Computed values

Formula; Symmetry; Case; Method; Remark; Result
one extra H2O molecule (intact or dissociated into two OH groups) in amorphous In-Ga-Zn-O (In:Ga:Zn = 10:1:1); -; at a site beside a void where it rests at charge 0 as two hydroxyls, with O bonded to In at 2.26 Å, In at 2.32 Å, In at 2.33 Å, and O bonded to In at 2.15 Å, In at 2.18 Å; DD-PBE0; "a learned potential made the glass; not checked against measurements, and a related check on crystals missed; one site in one model"; relative energy of the two-OH form (intact molecule taken as zero) -0.76 eV
SiH2CH3* dissociation to CH3* + SiH2* over the Ru/Si-terminated CsCl-type RuSi(110) slab; -; -; rev-vdW-DF2; this method missed its lab check; reaction barrier measured from the adsorbed reactant 1.26 eV
bare W(110); -; "surface W atom (bonded to 10 W, and to O, C and W of the adsorbate; 0.2 Å above the adsorbate-free surface's top heavy atom) beside the adsorbed product of the step W(CO)6 → W(CO)5* + CO*, coverage 0.88 per nm²"; r2SCAN ΔSCF on r2SCAN+rVV10 geometries; "its lab check passed, but had no case like this; the product may have lower forms"; "binding energy of the W 4f7/2 photoemission line (zero at the Fermi level, calibrated using one measured line) 31.42 eV; W 4f7/2 core-level shift with respect to the substrate line 0.03 eV; initial-state component of the W 4f7/2 binding energy shift with respect to the substrate line 0.16 eV; screening component of the substrate-referenced tungsten 4f7/2 binding-energy shift -0.13 eV"
Cl-for-O substitution in the TaN(001)/a-HfO2/TaN(001) stack; -; distance to the outermost electrode plane 2.0 Å, interface 1, neighbours: 3 Hf, 1 Ta, sheet density 8.0×10¹³ cm⁻²; LAK; "one site in one model; only its sign was checked against measurements"; shift in electron barrier height (positive if the EWF increases) -0.24 eV
coincidence interface of tetragonal WSi2(110) with Si-terminated 3C-SiC(111); -; 4:9 lattice match, 0.2° rotation, strains of -1.7% and -2.5% in SiC; r²SCAN; "not checked against measurements; an idealized interface"; energy per unit area to cleave the WSi2 just behind its interfacial layer 3.96 J/m²
InGaZnO4; P2/m; Li on Zn's site next to N on O's site, Ga and Zn ordered in rows, charge +1, spin 1/2, on the O site with 2 Ga and 2 Zn at a mean 2.03 Å, about C1 symmetry, nucleus: Ga with 3 O at 1.82 to 1.84 Å and 1 N at 1.90 Å, 1.9 Å from the atom with the most spin; DD-PBE0 on HSE06 geometries; this charge is never the stable one; "CQ(⁶⁹Ga) 12.9 MHz; integrated spin magnetization in the atom's Voronoi volume 0.001 electrons"
rutile GeO2; P42/mnm; point defect Cu_Ge, charge -1, spin 1, about D2h symmetry, nucleus: Cu with 6 O at 1.94 to 1.96 Å, part of the defect and with the most spin; DD-PBE0 on HSE06 geometries; not checked against measurements; copper-63 quadrupolar coupling constant -12.0 MHz
Ru at the Σ9 (114)[1-10] symmetric tilt grain boundary in bcc Mo; -; one solute atom per 0.84 nm²; PBEsol; only its sign in r2SCAN was checked against measurements; Rice-Wang change in work of separation per solute atom, solute at its most stable site on either fracture surface (negative if embrittling) 0.18 eV
near-interfacial V_O defect with one F atom added, a-Al2O3 on a-SiO2; -; 0.6 Å into the a-Al2O3 from interface 1; r²SCAN; "one site in one model; a lower structure may be missing; includes a wider rearrangement of the stack; an unsure charge correction; not checked against measurements"; energy gain on capture of a free F atom (positive if bound), Fermi level at the a-Al2O3 valence band maximum 5.00 eV
SiH2I2 adsorbed on the Si-terminated CoSi2(111) surface; -; -; detailed balance with unit sticking on r2SCAN+rVV10//rev-vdW-DF2; the same calculation in rev-vdW-DF2 missed its lab check on binding energies; "log10 of the desorption rate constant in s⁻¹ at 200 °C 11.7; log10 of the desorption rate constant in s⁻¹ at 300 °C 12.5; log10 of the desorption rate constant in s⁻¹ at 400 °C 13.1"
metathesis reaction TiI4 + BH3 → TiHI3 + BH2I in the gas phase; -; -; collision-limit rate theory on r2SCAN-D4//ωB97X-D3(BJ); "not checked against measurements; no saddle was found, and the real rate may be far lower"; "log10 k∞ at 100 °C (upper limit, k∞ in cm³ molecule⁻¹ s⁻¹) -21.9; log10 k∞ at 200 °C (upper limit, k∞ in cm³ molecule⁻¹ s⁻¹) -18.7; log10 k∞ at 300 °C (upper limit, k∞ in cm³ molecule⁻¹ s⁻¹) -16.6; log10 k∞ at 400 °C (upper limit, k∞ in cm³ molecule⁻¹ s⁻¹) -15.1"
amorphous phase of In-Ga-Zn-O with 1:1:4 cation stoichiometry; -; "O atom (bonded to 1 In, 1 Ga and 1 Zn; to 2 In, 1 Ga and 1 Zn without the defect; 3.82 Å from the defect) at interstitial H (charge -1; as H on metal; nearest metals Zn at 1.7 Å, In at 1.8 Å, Zn at 2.6 Å, Ga at 3.2 Å and Zn at 3.2 Å)"; HSE06 on r2SCAN geometries; "such values missed their lab check; a learned potential made the glass; usually not the lowest form at this charge"; nuclear quadrupole coupling constant C_Q of ¹⁷O 4.53 MHz
(110) surface of silicon covered by hydrogen atoms; -; band of the Si-H stretch of SiH bonded to Ge and two Si (2 modes per cell) at the reacting site before the step H* + H* → H2(g) (at two bonded surface atoms (Si-H and Ge-H)), 1.3 nm² surface cell; rev-vdW-DF2; not checked against measurements; IIR per cell (E ⊥ surface) 20 km/mol
vacuum-separated HfO2 (011) slab containing 8 cation planes and constructed from the non-centrosymmetric orthorhombic structure (space group Pca2_1); -; polarization along c, NH3 adsorbed on both sides, 3 per side per 37 Å² surface cell; r2SCAN+rVV10; "the same calculation in HSE06 missed its lab check; some molecules are loosely bound and turn easily; sensitive to the arrangement of H; the k-mesh can miss a band edge"; "ionization energy from the bulk VBM at the positive polar surface 4.69 eV; ionization energy from the bulk VBM at the negative polar surface 5.87 eV"
H interstitial in an amorphous In-Zn mixed oxide (In:Zn = 2:1 by moles of metal); -; simulation cell of 168 atoms, sample ID 7, Fermi level at the conduction band bottom, energies vs. ½H2; HSE06; "a learned potential made the glass; not checked against measurements"; "E_form (q = +1, most stable site) -1.38 eV; defect formation energy at the lowest-energy site (q = -1, only the hydride counted for q = -1) 0.91 eV"
pair of neutral Ne and Si atoms in vacuum; -; lowest electronic state found, head-on collision, vs. center-of-mass energy; scalar-relativistic MP2; not checked against measurements; "minimum interatomic separation R_min in a collision at 1000 eV 0.3416 Å; minimum interatomic separation R_min in a collision at 3000 eV 0.2087 Å"